DFT results

Calculations on ordered In0.75Al0.25N [P3m1, #156] with DFT-HSE06 yield a calculated width of the largest electronic gap close to EF of 1.295 eV and a calculated E_LUMO − E_HOMO of 1.295 eV.